DFT results

At the PET-OMat-S (machine-learned potential) level, Mg3HgSe2Te2 in Amm2 shows a wavenumber of the lowest-lying optical phonon at the Brillouin zone centre (negative if imaginary) of 20.91 1/cm.

At the BEEF-vdW level, tetragonal TiNi₂Ga in #123 (at the lattice parameters of TiNi₂Al) shows a wavenumber of the lowest-lying optical phonon at the Brillouin zone centre (negative if imaginary) of 138.6 1/cm.

At the PBEsol level, tetragonal FeCoIn in #107 shows a wavenumber of the lowest-lying optical phonon at the Brillouin zone centre (negative if imaginary) of 154.2 1/cm.

According to PET-MAD-S 1.6 (machine-learned potential), monoclinic P₃Te₂S₂ in #12 has a wavenumber of the lowest-lying optical phonon at the Brillouin zone centre (negative if imaginary) of -209.1 1/cm.

According to PET-OMat-S (machine-learned potential), trigonal PtCo₂Pd in #156 has a wavenumber of the lowest-lying optical phonon at the Brillouin zone centre (negative if imaginary) of 62.07 1/cm.

According to PBEsol, tetragonal Fe₅Sn in #123 has a wavenumber of the lowest-lying optical phonon at the Brillouin zone centre (negative if imaginary) of 120.1 1/cm.

At the HSE06 level, CdAl2B6 in P6/mmm shows a wavenumber of the lowest-lying optical phonon at the Brillouin zone centre (negative if imaginary) of 172.6 1/cm.

At the PET-OMat-S (machine-learned potential) level, tetragonal Sn₆Si₃C in #119 shows a wavenumber of the lowest-lying optical phonon at the Brillouin zone centre (negative if imaginary) of 35.58 1/cm.

At the MACE-MPA-0 (machine-learned potential) level, trigonal NiAl₅ in #164 shows a wavenumber of the lowest-lying optical phonon at the Brillouin zone centre (negative if imaginary) of 70.31 1/cm.

At the PBEsol level, CaSr3Pd in I4mm shows a wavenumber of the lowest-lying optical phonon at the Brillouin zone centre (negative if imaginary) of 61.30 1/cm.

At the SevenNet-0+D3(BJ) (machine-learned potential) level, monoclinic Sr₂Zr₃O₈ in #12 shows a wavenumber of the lowest-lying optical phonon at the Brillouin zone centre (negative if imaginary) of 95.97 1/cm.

According to r2SCAN, TaMn4Au in F-43m (remark: doubtful) has a wavenumber of the lowest-lying optical phonon at the Brillouin zone centre (negative if imaginary) of -69.73 1/cm.